Calculated properties

SevenNet-0 (machine-learned potential) run on Ni3Sn4 (space group R-3m), (10-11) surface, 10.5 Å film finished: γ_surf = 0.62 J/m2
PBEsol run on GaIn₅P₂Sb₄ (space group Pmm2, No. 25), Cd_In defect (site 4 of 5), 1 in 10 (remark: doubtful: it includes the strain energy of another functional's geometry) finished: energy of substitution = 0.38 eV
r2SCAN run on Ba3CaSn2O9 (space group P-3m1), neutral O vacancy (next to 1 Ca and 1 Sn), 30-atom cell, from the pure elements finished: energy of formation = -0.37 eV
MACE-MPA-0 (machine-learned potential) run on ZnCa₃O₄ (space group Pmn2₁, No. 31), neutral V_O defect (site 2 of 3), 32-atom cell, from the pure elements finished: energy of formation = 5.11 eV